We ran Boltzmann equation in r²SCAN+U, with Mg's mass set to 52 on Ti₂MgO₅ (C2/c) (temperature: 300, mass of: Mg, mass: 52.0) and found that its share of the lattice thermal conductivity that is tunnelling between modes at 300 K by the Boltzmann equation in r2SCAN+U, with one element's mass changed is 9.45 %, its share of the heat-carrying phonons' scattering that is by four-phonon collisions at 300 K by the Boltzmann equation in r2SCAN+U, with one element's mass changed is 4.8 %, its free path beyond which half of the heat is carried at 300 K by the Boltzmann equation in r2SCAN+U, with one element's mass changed is 32.8 nm, its lattice thermal conductivity along a at 300 K by the Boltzmann equation in r2SCAN+U, with one element's mass changed is 7.22 W/(m K), its lattice thermal conductivity along b at 300 K by the Boltzmann equation in r2SCAN+U, with one element's mass changed is 7.21 W/(m K) and its lattice thermal conductivity along c at 300 K by the Boltzmann equation in r2SCAN+U, with one element's mass changed is 8.40 W/(m K).

We ran Boltzmann equation in r²SCAN+U, with Zn's mass set to 25 on LiNbO3-type TiZnO₃ (temperature: 300, mass of: Zn, mass: 25.0) and found that its share of the lattice thermal conductivity that is tunnelling between modes at 300 K by the Boltzmann equation in r2SCAN+U, with one element's mass changed is 10.51 %, its share of the heat-carrying phonons' scattering that is by four-phonon collisions at 300 K by the Boltzmann equation in r2SCAN+U, with one element's mass changed is 10.3 %, its free path beyond which half of the heat is carried at 300 K by the Boltzmann equation in r2SCAN+U, with one element's mass changed is 22.1 nm, its lattice thermal conductivity along a at 300 K by the Boltzmann equation in r2SCAN+U, with one element's mass changed is 6.24 W/(m K), its lattice thermal conductivity along b at 300 K by the Boltzmann equation in r2SCAN+U, with one element's mass changed is 6.24 W/(m K) and its lattice thermal conductivity along c at 300 K by the Boltzmann equation in r2SCAN+U, with one element's mass changed is 7.17 W/(m K).

We ran Boltzmann equation in r²SCAN+U, with Lu's mass set to 69.7 on CuLu₃O₆ (P1̄) (temperature: 300, mass of: Lu, mass: 69.7) and found that its share of the lattice thermal conductivity that is tunnelling between modes at 300 K by the Boltzmann equation in r2SCAN+U, with one element's mass changed is 5.00 %, its share of the heat-carrying phonons' scattering that is by four-phonon collisions at 300 K by the Boltzmann equation in r2SCAN+U, with one element's mass changed is 8.0 %, its free path beyond which half of the heat is carried at 300 K by the Boltzmann equation in r2SCAN+U, with one element's mass changed is 74.7 nm, its lattice thermal conductivity along a at 300 K by the Boltzmann equation in r2SCAN+U, with one element's mass changed is 9.52 W/(m K), its lattice thermal conductivity along b at 300 K by the Boltzmann equation in r2SCAN+U, with one element's mass changed is 9.09 W/(m K) and its lattice thermal conductivity along c at 300 K by the Boltzmann equation in r2SCAN+U, with one element's mass changed is 7.41 W/(m K).